Computed values

Q: What does r2SCAN+rVV10 give for a surface Mo atom (bonded to O and 10 Mo, and to F of the adsorbate; 1.1 Å below the adsorbate-free surface's top heavy atom; one of 4 alike) beside reacted XeF2 (split into Xe (with no bond to the surface) and 2 × F (on Mo)) on Mo(110), with half a layer of O in threefold hollows (2×1) (coverage 0.89 per nm²) (remark: other products may be lower)?
A: The d(Mo–O) is 2.05 Å, the min. Mo-Mo bond distance is 2.54 Å, the maximum Mo–Mo bond length is 3.25 Å and the bond length between surface Mo and adsorbate F is 2.36 Å.